Simulation summary

At the RPBE level, B2CeOs2 (Fddd) (compare: elements) shows a RPBE equilibrium volume of 15.21 Å^3/atom, a RPBE enthalpy of formation ΔHf at 0 K of -0.486 eV per atom and a maximum local magnetic moment (RPBE) of 0.00 μB.